the aqueous oxidation of the Si-H bond of Si(SiH3)(OH)2-H (a cluster model of silicon) by H2O2 with HCl (3 further explicit waters, etchant at 1 mol/L, its parts already together, multistep oxidation) was studied in LC-ωPBE-D3(BJ)/SMD//B3LYP-D4 (remark: this method missed its lab check), where its reactant-complex free energy at 25 °C, referenced to the free reactants equals 10.4 kJ/mol, its Gibbs energy change at 25 °C on going from the separated reactants to transition state 1 (Si-O formation accompanied by 2 H transfers) equals 59.8 kJ/mol, its Gibbs free energy of the intermediate (adduct) relative to the separated reactants at 25 °C equals 45.8 kJ/mol, its free energy of the second transition state with respect to the isolated reactants, H–O bond making, Si–H bond breaking, O–O bond breaking and 2 H transfers, 25 °C equals 120.8 kJ/mol and its Gibbs energy ΔG of the post-reactive complex relative to the reactants at infinite separation (25 °C) equals -449.2 kJ/mol.

N on C's site next to N on C's site in 4H-SiC (P63mc) (4H polytype, charge 0, on the C site with 4 Si at 1.89 Å and the C site with 4 Si at 1.88 to 1.90 Å, atom: N with 3 Si at 1.79 to 1.80 Å, part of the defect) was studied in r2SCAN, where its net Bader charge on N in the ground state equals -2.26 e.

An As-site vacancy complexed with a Zn-for-Ga substitution in cubic AsGa (charge +1, spin 1/2, about Cs symmetry, nucleus: Ga with 3 As at 2.40 to 2.41 Å, 4.24 Å from the atom with the most spin, mean of 2 alike) was studied in r²SCAN on HSE06 geometries (remark: this charge is never the stable one; the isotropic part lacks core polarization; in a test radical the isotropic part was over 25% off the all-electron value), where its isotropic hyperfine parameter a(⁶⁹Ga) equals 27.1 MHz and its b(⁶⁹Ga) (axial hf term, A∥ = a + 2b) equals 15.3 MHz.

An O atom (bonded to 3 In and 1 Zn; 3.24 Å from the defect) at interstitial H (charge +1; as a hydroxyl; nearest metals In at 2.6 Å, In at 2.6 Å, Zn at 2.7 Å, Zn at 2.7 Å and In at 3.0 Å) in a-In–Ga–Zn–O with cation ratio In:Ga:Zn = 5:1:6 was studied in LAK on r²SCAN geometries (remark: such values missed their lab check; a learned potential made the glass), where its ¹⁷O NMR quadrupolar coupling parameter C_Q equals 2.68 MHz.

Ca on Si's site in NiSi2 (Fm-3m) was studied in RPBE on r²SCAN geometries (remark: not checked against measurements), where its defect formation energy of dissolved Ca, chemical potentials fixed by bulk Ca and bulk Si equals 1.25 eV.

Within PBEsol, the band of the C-C stretch of CH2 bonded to two C (mixed with the bend of CH bonded to two C and Ir; the 4th highest in wavenumber of 4 such; one mode per cell) at the reacting site after the step O-H* + Ir(EtCp)(cod) → O-Ir(cod)* + EtCpH (cod = 1,5-cyclooctadiene) on alpha-cristobalite SiO$_{2}$ (101) surface carrying 4.9 × 10¹⁴ single silanols/cm² (1.6 nm² cell) (remark: another conformer than in r2SCAN+rVV10; the product may have lower forms) is found to have an average interatomic distance in the bonds that stretch of 1.520 Å.

The band of the bend of OH bonded to In and Zn (the higher in wavenumber of 2 such; one mode per cell) at the reacting site after the step O-H* + O-AlMe2* → (O)2AlMe* + CH4 (earlier: AlMe3 monomer binds at O-H and loses Me as CH4) on amorphous InGaZnO$_{4}$ surface carrying 6.9 × 10¹⁴ OH/cm² (1.2 nm² cell) was studied in r²SCAN+rVV10 (remark: not checked against measurements; one small patch, and a learned potential made the glass; noisy force constants; the product may have lower forms), where its I$_{IR}$ per cell (E ⊥ surface) equals 1.7 km/mol.

Within HSE06, a Cr-for-Zr substitution in monoclinic O$_{2}$Zr (charge -2, spin 2, about C1 symmetry, nucleus: O with 3 Zr at 2.07 to 2.16 Å, 2.78 Å from the atom with the most spin) is found to have a p contribution to the site's PAW-sphere spin magnetisation of 0.007 electrons.

Within DLPNO-CCSD(T)/CBS//B3LYP-D4 plus ωB97M-V/SMD solvation, the aqueous cleavage of the Si-Si bond of SiH3-SiH3 (a cluster model of silicon) by F⁻ (4 further explicit waters, etchant at 1 mol/L, associative path) (remark: this method missed its lab check; the change with temperature is unreliable; rough, as its top isn't a saddle) is found to have a log10 of the per-bond transition state theory rate in s⁻¹ at 80 °C in 1 M etchant of -1.6.

Within rev-vdW-DF2//r²SCAN+rVV10, the reaction Sc(py)* + 3 F* → Sc vacancy + ScF3(py)(g) (py = pyridine) at a top Sc atom (originally bonded to 6 F) on ScF$_{3}$(100) surface at a six-coordinate site (1.62 nm² cell) (remark: not checked against measurements; a state may be metastable; includes a rearrangement of the surface; the vacancy's form may be peculiar to r2SCAN+rVV10) is found to have a ΔE$_{des}$ of the etch product of 4.03 eV.

Zn on Si's site near the interface of pseudomorphic Si0.75Ge0.25 on Si(001) (2.0 Å into the Si from interface 1, at a site bonded to 4 Si) was studied in HSE06 (remark: one site in one model; a charge may be bound only by the small cell), where its total spin moment in charge state +1 equals 1 μB, its shortest bond distance from the Zn atom, to a neighbouring Si, charge state +1 equals 2.343 Å, its IAO atomic charge of Zn for the defect in charge state +1 equals 1.19 e and its highest Hirshfeld atomic spin density, on Si, q = +1 equals 0.23 μB.

An O atom (bonded to 2 Al at 1.72 to 1.86 Å and 1 La at 2.29 Å; bonded to the added La; 3.5 Å into the amorphous Al2O3 from the electrode's outer plane) at La on Al's site (2.4 Å into the amorphous Al2O3 from the electrode's outer plane) in a stack of Mo(110)/a-Al$_{2}$O$_{3}$/Mo(110) (+6.2 O/nm²) was studied in LAK ΔSCF on r²SCAN geometries (remark: atoms' shifts narrowly missed their lab check; one small model of the interface; the stack has a lower, rebuilt form; the shift's zero is unsure by a few tenths of an eV), where its O 1s XPS chemical shift from the mean binding energy 3–5.5 Å from the metal electrode in defect-free amorphous Al$_{2}$O$_{3}$ equals -1.25 eV.

Within r²SCAN+rVV10, an O atom (bonded to 3 Ta of the surface) of reacted OH (split into O (on Ta) and H (on Ta)) on bare Ta(110) (coverage 0.81 per nm²) (remark: other products may be lower) is found to have a shortest adsorbate–surface O–Ta distance of 2.01 Å, a largest O(adsorbate)–Ta(surface) bond distance of 2.06 Å and a perpendicular height above the outermost heavy atom of the adsorbate-free substrate of 1.1 Å.

Within rev-vdW-DF2, Mo(NH2)(PF3)4 adsorbed on Mo/N-terminated β-Mo2N(001) (remark: some starts fell apart, so it may be short-lived) is found to have a sum of net atomic Bader charges over the adsorbate of -1.31 e, a ΔΦ$_{ads}$ at an area of 1.62 nm² per adsorbate of 0.77 eV and a maximum harmonic vibrational wavenumber of the adsorbate of 3430 cm^-1.

Within RPBE + harmonic transition-state theory on rescaled r²SCAN geometries and vibrations, Cl migration by the interstitial mechanism in Pd2Si (P-62m) (on the way Cl takes a site of Pd and pushes that atom out, in the fastest direction, nearly isotropic) (remark: not checked against measurements; the whole cell distorts at a saddle, so it may depend much on the cell's size; the small cell strains the saddle, raising its energy; the barrier within one plane is at rougher settings; one hop wasn't confirmed by a DFT saddle, so a barrier may be higher; a lower path may have been missed) is found to have a log₁₀ D (D in m²/s) at 100 °C of -32.0, a log₁₀ D (D in m²/s) at 400 °C of -20.6, a log₁₀ D (D in m²/s) at 800 °C of -15.1, an effective activation energy of diffusivity, −k$_{B}$ d(ln D)/d(1/T), at 400 °C of 1.98 eV and a log₁₀[D₀/(m² s⁻¹)] at 400 °C of -5.8.

An H atom (of a hydroxyl; nearest O at 0.995 and 1.71 Å; its O has Ga at 1.89 Å (which has 4 O), Zn at 2.10 Å (3 O), Zn at 2.44 Å (5 O)) at an O vacancy holding two H (charge +2; as one H on metal and a hydroxyl; the missing O was bonded to 4 Zn; nearest metals Zn at 1.9 Å, Zn at 2.0 Å, Zn at 2.4 Å, Zn at 2.7 Å and Zn at 3.5 Å) in amorphous Ga-Zn oxide (Ga:Zn = 1:5) was studied in r2SCAN (remark: such values missed their lab check, which had only other elements; a learned potential made the glass), where its nuclear quadrupole coupling constant C_Q of ²H equals 0.201 MHz and its electric field gradient asymmetry parameter equals 0.04.